Calculated properties

We ran AM05 on a magnesium atom occupying a nickel lattice site in intermetallic Ni2In3 (No. 164) (1 in every 12 substituted) (remark: doubtful: it includes the strain energy of another functional's geometry) and found that its ΔE_sub is 0.90 eV.
We ran mBEEF on the (10-11) surface of In6Al7 (R-3m) (14.3 Å film) and found that its vacuum work function is 4.28 eV.
When the lithium magnesium titanium oxide Li2MgTiO4 (No. 119) is calculated with r²SCAN+D3(BJ)-ATM, the cell volume per atom is 8.8 A^3/atom.
When a neutral rhodium vacancy (next to 10 Rh and 2 Ru) in intermetallic Ru5Rh7 (No. 10) (24 atoms per supercell) is calculated with r²SCAN, the density of states within about 0.4 eV of the Fermi energy is 1.096 states/eV per atom.
We ran rVV10 on a neutral selenium vacancy (site 6 of 9) in Pt4HfSe9Te (No. 156) (45-atom simulation cell, with respect to the elemental phases) and found that its ΔE_f is 1.73 eV.
We ran r²SCAN+rVV10 on the (001) intermetallic TiNiAl2 surface (No. 63) (15.6 Å thick) and found that its density of states within about 0.2 eV of the Fermi energy is 0.657 states/eV per atom.
We ran GGA-PBEsol on the barium lanthanum aluminum sulfide BaLaAlS4 (No. 11) and found that its unit-cell edge length a is 6.595 Å, its length of lattice vector b is 6.578 Å and its c-axis length is 8.462 Å.
We ran optB88-vdW on NbHf2S3Te3 (No. 156) and found that its density of states within about 0.4 eV of the Fermi energy is 0.425 states/eV per atom.
When a neutral Ge vacancy (site 7 of 10) in Ge5Si2 (Cm) (42-atom cell, Ge-rich) is calculated with HSE (remark: doubtful: it includes the strain energy of another functional's geometry), the ΔE_f is 3.48 eV.
We ran GGA-PBEsol on the cobalt nickel boride CoNi2B (No. 63) and found that its calculated bandgap is 0.00 eV.
When Ta substituting for Zr in Zr2Pd9Zn (P4/mmm) (1 in 4) is calculated with HSE, the ΔE_sub is 1.28 eV.
When chalcopyrite InCuSe2 is calculated with HSE, the calculated width of the largest electronic gap close to E_F is 0.769 eV and the calculated HOMO-LUMO energy gap ΔE_HL is 0.769 eV. Measurements on it find a band gap of 1.0 eV.
We ran r²SCAN on the magnesium mercury selenide Mg2HgSe3 (No. 9) and found that its cell volume per atom is 27.3 A^3/atom.
When a neutral Mo-on-Fe antisite in FeMoO4 (F-43m) (24-atom cell, from the pure elements) is calculated with r²SCAN, the ΔE_f is 1.62 eV.
We ran r²SCAN+rVV10 on the (010) Pb2SeTe surface (No. 12) (17.8 Å thick) and found that its EA is 3.88 eV.
When intermetallic GaSnBi (No. 8) is calculated with HSE12s, the density of states within about 0.4 eV of the Fermi energy is 0.437 states/eV per atom.